First-principles data

At the RPBE//rev-vdW-DF2 level, the reaction Ru(CH3)Cp(CO)2* → Ru(CH2)Cp(CO)2* + H* on Ru(0001) precovered with 6.3 CH3 per nm² (supercell area of 1.59 nm²) (remark: the layer rearranges into a higher form than its reference, and a lower one may exist; the barrier may be too high, as the path starts above the reactants' lowest state; the search may have missed a lower arrangement of the layer; the reactant is unbound in this method, so this means little) shows a reaction barrier measured from the adsorbed reactant of 0.54 eV. At the rev-vdW-DF2 level, the reaction Ni(EtCp)2* → Ni(cyclo[C(CHCH3)CHCHCHCH])(EtCp)* + H* on Al/Ni-terminated NiAl(110) precovered with 7.3 CH3 per nm² (supercell area of 1.64 nm²) (remark: this method missed its lab check on clean surfaces' barriers) shows a reaction barrier measured from the adsorbed reactant of 1.11 eV, an apparent activation barrier, referenced to the gas-phase reactant of 0.36 eV and a change in apparent activation energy relative to the clean surface, both measured from the gas phase of 0.53 eV. At the r2SCAN+rVV10//rev-vdW-DF2 level, MoOF4* → MoOF3* + F* on Mo(110) precovered with 10.7 O/nm² (supercell area of 1.12 nm²) (remark: the same calculation in rev-vdW-DF2 missed its lab check on clean surfaces' barriers; the layer rearranges into a higher form than its reference, and a lower one may exist; an adsorbed state may be short-lived; the layer has a lower arrangement that the search missed) shows a reaction barrier measured from the adsorbed reactant of 0.44 eV. According to r2SCAN+rVV10//rev-vdW-DF2, the dissociation of adsorbed H2O into adsorbed OH and H on Rh(111) with 1.9 preadsorbed Cp ligands per nm² (supercell area of 1.57 nm²) (remark: the same calculation in rev-vdW-DF2 missed its lab check on clean surfaces' barriers; the slab's lower magnetic state isn't used) has a reaction barrier measured from the adsorbed reactant of 0.72 eV, a transition-state energy relative to the separately adsorbed products of 0.99 eV and an apparent activation barrier, referenced to the gas-phase reactant of 0.25 eV. At the optB88-vdW//rev-vdW-DF2 level, the reaction Al(dmap)I* → Al(dmap)* + I* on Al/Cu-terminated η2-CuAl(001) (axes b < c < a) (dmap: 1-dimethylamino-2-propoxide) (remark: the same calculation in rev-vdW-DF2 missed its lab check; the saddle has no imaginary mode on a rigid slab) shows a reaction barrier measured from the adsorbed reactant of 0.30 eV. At the RPBE//rev-vdW-DF2 level, the reaction AlFI2* → AlI2* + F* on Al-terminated Ni2Al3(10-11) shows a reaction barrier measured from the adsorbed reactant of 0.43 eV and an apparent activation barrier, referenced to the gas-phase reactant of -1.52 eV. According to r2SCAN+rVV10//rev-vdW-DF2, NHN(ads) → NH(ads) + N(ads) on the Pt(111) surface (remark: the same calculation in rev-vdW-DF2 missed its lab check) has a reaction barrier measured from the adsorbed reactant of 1.79 eV. According to optB88-vdW//rev-vdW-DF2, bond scission in adsorbed C2H6 to give 2 CH3* on Ir(100) (remark: the same calculation in rev-vdW-DF2 missed its lab check; only an estimate, as no saddle converged) has a reaction barrier measured from the adsorbed reactant of 1.50 eV and an apparent activation barrier, referenced to the gas-phase reactant of 1.15 eV. At the r2SCAN+rVV10//rev-vdW-DF2 level, the reaction Ti(N(CH3)2)2Cl2* → Ti(CH3NCH2)(N(CH3)2)Cl2* + H* on Al-terminated Al3Ti(110) precovered with 8.6 Cl per nm² (supercell area of 1.4 nm²) (remark: the same calculation in rev-vdW-DF2 missed its lab check on clean surfaces' barriers; the surface itself rearranges; may include a further rebuilding of the surface; the layer is metastable) shows a reaction barrier measured from the adsorbed reactant of 1.39 eV and an apparent activation barrier, referenced to the gas-phase reactant of 0.72 eV. According to optB88-vdW//rev-vdW-DF2, the reaction Ru(tmm)(CO)3* → Ru(CH2C(CH)CH2)(CO)3* + H* on Al-terminated RuAl(100) precovered with 6.2 CH3 per nm² (1.61 nm² cell, tmm: trimethylenemethane) (remark: the same calculation in rev-vdW-DF2 missed its lab check on clean surfaces' barriers; the barrier may be too high, as the path starts above the reactants' lowest state; the barrier may be too low, as DFT didn't follow the whole path) has a reaction barrier measured from the adsorbed reactant of 1.82 eV, an apparent activation barrier, referenced to the gas-phase reactant of 0.99 eV and a change in apparent activation energy relative to the clean surface, both measured from the gas phase of 1.36 eV. At the r2SCAN+rVV10//rev-vdW-DF2 level, the reaction Hf(NH2)Cp2* → Hf(NH2)(Cp)* + (Cp)* on Hf/N-terminated HfN(100) (remark: the same calculation in rev-vdW-DF2 missed its lab check) shows a reaction barrier measured from the adsorbed reactant of 0.08 eV. At the RPBE//rev-vdW-DF2 level, bond scission in Ta(CH3)3(NH)Cl2* to give Ta(CH3)2(NH)Cl2* and CH3* on the N-terminated ε-TaN(10-11) slab shows a reaction barrier measured from the adsorbed reactant of 0.05 eV.